Computed values

Compound, Space group, Theory, Result
C12H17IO3, P21, r2SCAN+rVV10, m_e* along b 2.6 mₑ; electron effective mass along a direction 3° from [100] 4.8 mₑ; effective electron mass at 3° to the ab-plane normal 20 mₑ
YSiTe3, P-31m, r2SCAN+rVV10, m_e* in the ab plane 0.35 mₑ; electron effective mass along the c axis 2.4 mₑ
Rb2AsOF5, I4mm, r2SCAN, m_e* in the ab plane 0.85 mₑ; electron effective mass along the c axis 0.80 mₑ
α-nickel orthosilicate, -, r2SCAN+U, m_e* along b 7.5 mₑ; electron effective mass along the c axis 12 mₑ; effective mass of electrons along the crystallographic a axis 23 mₑ
nickelboussingaultite ((NH4)2Ni(SO4)2·6H2O), -, r2SCAN+U+rVV10, m_e* along b 26 mₑ; electron effective mass along the c axis 42 mₑ
PtGeTe, Pca21, r2SCAN, effective mass of electrons along the crystallographic a axis 0.38 mₑ; electron effective mass along the c axis 0.50 mₑ; m_e* along b 0.76 mₑ
VSbSe3, Pnma, r2SCAN+rVV10, electron effective mass along the c axis 1.2 mₑ; m_e* along b 1.3 mₑ; effective mass of electrons along the crystallographic a axis 2.2 mₑ
Rb2LiLa(BO3)2, P21/c, r2SCAN, effective electron mass at 8° to the ab-plane normal 0.54 mₑ; m_e* along b 0.64 mₑ; electron effective mass along a direction 8° from [100] 0.67 mₑ
C6H4N4O3Zn, P21/c, r2SCAN+rVV10, effective mass of electrons along the crystallographic a axis 3.1 mₑ; m_e* along b 8.6 mₑ
Tl3Ce3HfS8, R-3m, r2SCAN+rVV10, m_e* in the ab plane 0.58 mₑ; electron effective mass along the c axis 3.5 mₑ
Ba3MgSb2O9, P-3m1, r2SCAN, m_e* in the ab plane 0.26 mₑ; electron effective mass along the c axis 0.32 mₑ
Ba2LaCu2NbO8, I4/mcm, r2SCAN, m_e* in the ab plane 0.67 mₑ; electron effective mass along the c axis 12 mₑ
CaMnO2, P4/mmm, r2SCAN+U, m_e* in the ab plane 0.35 mₑ; electron effective mass along the c axis 0.34 mₑ
Li3SmTb2Te6, C2/m, r2SCAN+rVV10, m_e* along b 0.36 mₑ; effective mass of electrons along the crystallographic a axis 0.36 mₑ; electron effective mass perpendicular to the ab plane 0.46 mₑ
Li4GaOsO6, C2, r2SCAN, m_e* along b 3.1 mₑ; electron effective mass along a direction 9° from [100] 8.6 mₑ; effective electron mass at 9° to the ab-plane normal 22 mₑ
bismuth manganese oxynitrate, P312, r2SCAN+U+rVV10, m_e* in the ab plane 4.7 mₑ